Computed values

Q: What does r²SCAN give for HgPt (010) [C2/m, #12]?
A: The surface energy is 0.84 J/m2.

Q: What does r²SCAN give for the (100) surface of Cs5CBr4 [P-1]?
A: The surface energy is 0.15 J/m2.

Task: estimate the r²SCAN result for the (31-1) surface of Th7Hf3O20 [P1].
Answer: surface energy 1.03 J/m2

Task: estimate the r²SCAN result for GeH6K2 (211) [Fm-3m, #225].
Answer: surface energy 0.10 J/m2

Q: What does r²SCAN give for AlFeMnNb (331) [F-43m, #216]?
A: The surface energy is 2.19 J/m2.

Q: What does r²SCAN give for Co3IrS8Zn2 (100) [P4332, #212] (spin-paired calculation)?
A: The surface energy is 1.01 J/m2.

Q: What does r²SCAN give for Be4N4Si (401) [Pmma, #51]?
A: The surface energy is 2.56 J/m2.

Task: estimate the r²SCAN result for FeGe4Ni3 (011) [Pm, #6].
Answer: surface energy 1.39 J/m2